Benchmark for orthorhombic Bi2SiO5 (Cmc21)

Static dielectric constant: measured: 30 (orthorhombic) | calculated: PBE0 34.2; r2SCANh 35.4; r2SCAN meta-GGA 34.61; r2SCAN+rVV10 35.2; GGA-PBEsol 31.02